Computed values

Within HISS, V_O containing one H in amorphous In_1Ga_2Zn_1O_x (remark: a learned potential made the glass; not checked against measurements) is found to have a std. dev. of ΔEr per H over sites, vacancy filled from H2 gas, charge 0 when empty and +1 when filled, Fermi level at the conduction band minimum of 0.37 eV and a std. dev. of ΔEr per H over sites, vacancy filled from H2 gas, charge +2 when empty and +1 when filled, Fermi level at the conduction band minimum of 0.55 eV. Within r²SCAN on HSE06 geometries, the B_Si–C_O center in low quartz (SiO2) (charge 0, spin 1/2, about C1 symmetry, nucleus: O with 1 C at 1.38 Å and 1 Si at 1.63 Å, 1.38 Å from the atom with the most spin) (remark: in a test radical the isotropic part was over 25% off the all-electron value) is found to have an isotropic ¹⁷O hyperfine constant A_iso of -29.6 MHz and a ¹⁷O anisotropic hfi parameter (A∥ − a)/2 of -20.9 MHz. Within DD-r²SCAN, the C_O defect in beta-Ga2O3 (O site type: 3 × Ga at mean 1.87 Å, spin polarization 0 μB at q = 0 and 1 μB at q = -1) is found to have an acceptor ionization energy (0/-1) of 4.17 eV and an E_CBM - E(0/-1) of 1.37 eV. Within a collision-limit estimate on ωB97M(2)//PBE0-D3(BJ), the gas-phase reaction LaI3 → LaI2 + I (remark: not checked against measurements) is found to have a log10 of the upper limit to the high-pressure-limit rate constant (s⁻¹) at 200 °C of -25.3, a log10 of the upper limit to the high-pressure-limit rate constant (s⁻¹) at 300 °C of -17.9 and a log10 of the upper limit to the high-pressure-limit rate constant (s⁻¹) at 400 °C of -12.8. Within ωB97X-D3(BJ), gaseous GeCl(NMe2)2⁻ (singlet, anion of: chlorobis(dimethylamido)germanium) is found to have a Ge–Cl distance of 2.392 Å, a shortest Ge–N bond length (central atom to ligand) of 1.901 Å, a maximum centre-to-ligand Ge–N distance of 1.939 Å, a narrowest Cl–Ge–N angle of 94 °, a θ_max(Cl–Ge–N) of 99 ° and an angle subtended at Ge by two N atoms of 94 °. The Al_In–Va_In center in InP (in the lowest-energy configuration along its migration path) was studied in hybrid DFT (HSE06) (remark: the same calculation in r2SCAN missed its lab check), where its defect relaxation volume in charge state -3 at EF = E_VBM equals -29.7 Å^3 and its relaxation volume of the defect with charge -3, electron chemical potential at the CBM equals -72.3 Å^3. Within r²SCAN+rVV10, the reaction SiH3Cl(g) → SiH3* + Cl* (dissociative adsorption; SiH3 goes to the Si rest atom and Cl to the Si adatom) at an adatom and the nearest rest atom (bare Si and bare Si) on clean Si(111)-2×2 with adatoms (1.54 nm² cell) (remark: not checked against measurements) is found to have an energy change on reactant adsorption (adsorbed minus separated) of -0.36 eV and a relative energy of the product (non-interacting reactants taken as zero) of -2.12 eV. A surface Ni atom (bonded to 4 Si, and to Cl of the adsorbate; 0.2 Å above the adsorbate-free surface's top heavy atom) beside reacted GaCl3 (split into Cl2Ga (on Ni and Si) and Cl (on Si)) on bare (010) surface of NiSi (space group Pnma, b < a and b < c) (areal coverage of 0.89 per square nanometer) was studied in RPBE ΔSCF on r²SCAN+rVV10 geometries (remark: its lab check passed, but had no case like this; the thin slab distorts; the surface is metastable, as it has a lower form; its calibration, in a metal, may not carry over; other products may be lower), where its binding energy of the Ni 2p3/2 photoemission line (zero at the Fermi level, calibrated using one measured line) equals 852.79 eV. antipolar orthorhombic (Pbca) ZrO2 with Gd on 6.25% of the cation sites and Ta on 6.25% of the cation sites (stress-free, one quasi-random Zr28Gd2Ta2O64 cell) was studied in DFT (PBEsol) (remark: not checked against measurements), where its energy referenced to the polar Pca21 structure equals -11.7 meV per formula unit. N2H4* → NH2NH* + H* on ethylbenzene-precovered Mo(110) (1.1 molecules/nm²) (1.75 nm² cell, PhEt: ethylbenzene) was studied in rev-vdW-DF2, where its transition-state N–H bond length for the bond being broken equals 1.30 Å, its magnitude of the imaginary frequency at the transition state in the rigid-slab approximation equals 1206 1/cm, its transition-state net Bader charge of the adsorbate equals -0.34 e and its ΔZPE‡ (forward) equals -0.17 eV. Within r²SCAN+rVV10//rev-vdW-DF2, Al(CH3)2* + ScBr3* → Al(CH3)2Br* + ScBr2* on Al3Sc(111) (Al/Sc termination) (remark: this method puts whole depositions too far uphill) is found to have a ΔrE for separately adsorbed species of 0.97 eV. Within r²SCAN + Boltzmann transport with a constant mean free path, rock-salt YBi (space group Fm-3m) (r2SCAN structure) (remark: not checked against measurements; without dispersion, so weakly bound layers or chains may lie too far apart) is found to have a Δρ⊥/ρ0 (orbital, averaged over three axes, Bλ = 100 T·nm) of 1.8 %, a Δρ⊥/ρ0 (orbital, averaged over three axes, Bλ = 1000 T·nm) of 100 %, a longitudinal orbital magnetoresistance Δρ/ρ at Bℓ = 100 T nm, averaged over three axes of 0.11 % and a longitudinal orbital magnetoresistance Δρ/ρ at Bℓ = 1000 T nm, averaged over three axes of 1.7 %. Within LAK on r²SCAN geometries, an O atom (bonded to 1 Ga and 2 Zn; to 1 In, 1 Ga and 2 Zn without the defect; 2.25 Å from the defect) at interstitial H (charge -1; as a hydroxyl; nearest metals Zn at 2.4 Å, Ga at 2.6 Å, In at 2.6 Å, In at 2.9 Å and Zn at 3.2 Å) in non-crystalline InGaZnO4 (remark: such values missed their lab check; a learned potential made the glass; it may ionize in a larger cell; metals trap two of the electrons, and in HSE06 such forms are almost never as stable as charge +1; includes a lasting rearrangement of the glass) is found to have an oxygen-17 quadrupolar coupling C_Q of 3.34 MHz. Within LAK on r²SCAN geometries, an O atom (neighbours Ga at 1.86 Å (which has 5 O), Ga at 1.90 Å (5 O), In at 2.12 Å (4 O); 3.18 Å from the defect) at an O vacancy (charge +1; the missing O was bonded to 1 In and 3 Ga; nearest metals In at 2.0 Å, Ga at 2.1 Å, Ga at 2.2 Å, Ga at 2.4 Å and Ga at 3.1 Å) in amorphous In-Ga-O with In:Ga = 1:2 (remark: a learned potential made the glass; this form is never the stable one in HSE06) is found to have a Ns↑ − Ns↓ in the atom's PAW sphere of 0.010 electrons and an atomic p spin population (PAW sphere) of 0.067 electrons. Within HSE06-D3(BJ)//r²SCAN+rVV10, the reaction [C4H9S]* + MoO2Cl2 → Cl* + [C4H9S]MoO2Cl at a full inhibitor layer of butanethiol (bound by BuSH + OH* → C4H9S* + H2O; 3.3 per nm²) on a-HfO2 with a surface OH coverage of 6.7 per nm² (supercell area of 1.19 nm²) (remark: not checked against measurements; one patch of a glass that a learned potential made; the separated products may be too high) is found to have an energy of the separated products relative to the separated reactants of -0.23 eV. rock salt GaN with Zn on 25% of the cation sites and Si on 25% of the cation sites (stress-free, one quasi-random Ga24Zn12Si12N48 cell) was studied in DFT (r2SCAN) (remark: the same calculation in r2SCAN+rVV10 missed its lab check), where its E − Ewz equals 848.1 meV per formula unit. the gas-phase dissociation AlMeCl⁺ → AlMe⁺ + Cl was studied in ωB97M-V//ωB97X-D3(BJ) (remark: not checked against measurements), where its E_diss at 0 K equals 4.42 eV. A Zn atom (bonded to 4 O; 3.68 Å from the defect) at an O vacancy holding one H (charge -1; as H on metal; the missing O was bonded to 1 Ga and 3 Zn; nearest metals Ga at 1.8 Å, Zn at 1.9 Å, Zn at 2.2 Å, Zn at 2.6 Å and Zn at 3.3 Å) in amorphous In-Ga-Zn oxide (In:Ga:Zn = 1:3:6) was studied in DFT (r2SCAN) (remark: not checked against measurements; a learned potential made the glass; metals trap two of the electrons, and in HSE06 such forms are almost never as stable as charge +1; without the cell's charged background, about 0.2 eV higher per unit of positive charge; with the core hole its sign may differ), where its Zn 1s binding energy shift without final-state effects, relative to the Zn average in the defect-free film equals -0.17 eV and its initial-state Zn 1s core-level shift (CLS) from the same atom's binding energy in the pristine structure equals 0.07 eV. Within PBE0-D3(BJ)/SMD//B3LYP-D4, the aqueous cleavage of the Si-N bond of Si(OH)3-NH2 (a cluster model of silicon nitride) by NH2OH (by its O) (3 further explicit waters, etchant at 1 mol/L, an alternative to the lowest path found, associative path) (remark: this method missed its lab check; ωB97M-V's Si-N barriers are far below those from measured etch rates) is found to have an activation free energy at 25 °C (largest rise from the reactants or any earlier minimum) of 49.0 kJ/mol. the COOH* → CO* + OH* reaction on nickel-terminated δ-Ni2Si(100) (axes b < a < c) was studied in optB88-vdW//rev-vdW-DF2 (remark: the same calculation in rev-vdW-DF2 missed its lab check), where its activation energy from the adsorbed reactant equals 0.21 eV. polar orthorhombic ZrO2 with Ce substituting for 6.25% of the cations (ε = +2% (biaxial), (111) film, Zr30Ce2O64 SQS supercell, uniform P reversal, spacer and polar layers trading places) was studied in r²SCAN+rVV10, where its cell volume per cation at the saddle point equals 34.98 Å^3 and its calculated energy band gap (at the transition state) equals 2.5 eV. Zn-substituted wurtzite GaN, 6.25% on cation sites, with 2.08% of N sites vacant to compensate (fully relaxed, single Ga45Zn3N47 SQS) was studied in DFT (PBEsol) (remark: the same calculation in HSE06 missed its lab check), where its calculated energy band gap (counting any defect levels) equals 0.9 eV. Within ωB97X-D3(BJ), gaseous Sn(acac)2 (name: bis(acetylacetonato)tin) is found to have a Hirshfeld charge on Sn of 0.44 e and a Hirshfeld charge on each acetylacetonato ligand of -0.22 e. Within harmonic transition-state theory on RPBE//rev-vdW-DF2, the reaction Cu(dmap)2* + H* → Cu(dmap)* + Hdmap* on Al-terminated θ-CuAl2(001) (Hdmap: 1-dimethylamino-2-propanol, dmap: 1-dimethylamino-2-propoxide) (remark: an earlier saddle may be higher) is found to have a log10 of the forward rate constant in site⁻¹ s⁻¹ at 200 °C and unit coverages of -2.7, a log10 of the forward rate constant in site⁻¹ s⁻¹ at 300 °C and unit coverages of 0.0, a log10 of the forward rate constant in site⁻¹ s⁻¹ at 400 °C and unit coverages of 1.9 and a log10 of the reverse rate constant in s⁻¹ at 300 °C, per site at unit coverages of 2.0. Within RPBE//rev-vdW-DF2, the elementary step HCOOH* + F* → HCOO* + HF* on Ir(111) (remark: a lower minimum lies just before the saddle; the top lies below the separated reactants or products) is found to have a reaction barrier referenced to the separately adsorbed reactants of -0.06 eV. the gas-phase reaction BiMe3 + HF → BiMe2F + CH4 was studied in r²SCAN-D4//PBE0-D3(BJ) (remark: not checked against measurements), where its reaction enthalpy ΔHr at T = 298 K equals -91.1 kJ/mol. gaseous SiH3N(C(CH3)(NCH(CH3)2))(CH(CH3)2) was studied in ωB97X-D3(BJ), where its electric dipole magnitude equals 3.17 D. Hf0.5Zr0.5O2 with the monoclinic P21/c crystal structure (epitaxially strained to the (011) plane of the polar phase at +2% biaxial strain, in its own lowest-energy orientation, single Hf16Zr16O64 SQS) was studied in r²SCAN+rVV10, where its cell angle beta equals 94.2 °, its unit-cell volume per cation site equals 33.03 Å^3 and its σin-plane, mean (+ tensile, − compressive) equals -3.5 GPa. Within ωB97M-V//ωB97X-D3(BJ), gaseous VH2⁻ (anion of: vanadium dihydride) is found to have a spin multiplicity of the ground state of 5. Within LAK on r²SCAN geometries, an O atom (bonded to 2 In and 2 Zn; to 2 In and 1 Zn without the defect; 3.56 Å from the defect) at an O vacancy (charge 0; the missing O was bonded to 2 In and 1 Zn; nearest metals In at 1.7 Å, Zn at 1.8 Å, In at 1.9 Å, In at 3.3 Å and Zn at 3.3 Å) in amorphous In-Ga-Zn oxide (In:Ga:Zn = 3:1:1) (remark: such values missed their lab check; a learned potential made the glass; it may ionize in a larger cell; includes a lasting rearrangement of the glass) is found to have an oxygen-17 quadrupolar coupling C_Q of 2.61 MHz. Within DD-PBE0 on HSE06 geometries, N on O's site in rutile SnO2 (space group P42/mnm) (charge 0, spin 1/2, about C2v symmetry, nucleus: Sn with 5 O at 2.03 to 2.07 Å and 1 N at 2.10 Å, 2.1 Å from the atom with the most spin) (remark: the isotropic part lacks core polarization) is found to have an a_iso(¹¹⁹Sn) of 309 MHz and an A_dip(¹¹⁹Sn) (A∥ = A_iso + 2A_dip) of 9.15 MHz. B on Mg's site next to Na on Mg's site in MgO (space group Fm-3m) (charge 0, Cs symmetry, local vibrational mode: the 2nd highest of 4) was studied in HSE06 at r²SCAN's lattice (remark: its lab check passed, but had no case like this), where its harmonic vibrational frequency equals 1129 1/cm.